First-principles data

Q: What does r2SCAN give for an O atom (bonded to 2 Ga and 1 Zn; 3.58 Å from the defect) at interstitial H (charge -1; as H on metal; nearest metals Zn at 1.7 Å, Zn at 1.8 Å, Zn at 2.9 Å, In at 3.0 Å and Ga at 3.6 Å) in amorphous InGaZnO4 of low density (5.24 g/cm³) (remark: such values missed their lab check; a learned potential made the glass; usually not the lowest form at this charge; includes a lasting rearrangement of the glass)?
A: The quadrupole coupling C_Q of ¹⁷O is 4.27 MHz and the field-gradient asymmetry η is 0.60.